First-principles data

Formula & System & Functional & Remark & Result \\
\hline
gas-phase reaction SiCl3(OCH2CF3) → SiCl3 + OCH2CF3 & - & PBE0-D3(BJ) & not checked against measurements & bond dissociation energy at 298 K (as an enthalpy) 456.1 kJ/mol; reaction entropy ΔS$_r$ (298 K, 1 bar) 190 J/(mol K) \\
pre-reaction complex in the gas-phase reaction of HfCl$_4$ with Si(OH)$_2$(OSiH$_3$)$_2$ to give Hf(OSi(OH)(OSiH$_3$)$_2$)Cl$_3$ and HCl & singlet; second reactant: a molecular model of a geminal silanol; surface modeled: silica & ωB97X-D3(BJ) & - & separation of the hydrogen and chlorine atoms between which the reaction forms a bond 2.74 Å; H–Cl Mayer BO (bond made in the reaction) 0.00 \\
the gas-phase dissociation WClBr3⁺ → WClBr2⁺ + Br & - & ωB97M-V//ωB97X-D3(BJ) & not checked against measurements; a ground state's spin is unsure & fragmentation energy at 0 K 3.23 eV \\
wurtzite ZnO & diffusion of the Ni$_\text{Zn}$-V$_\text{Zn}$ complex, path: the lowest for long-range travel within one plane, charge -2 & DFT-r2SCAN & not checked against measurements & E$_{mig}$ 0.96 eV \\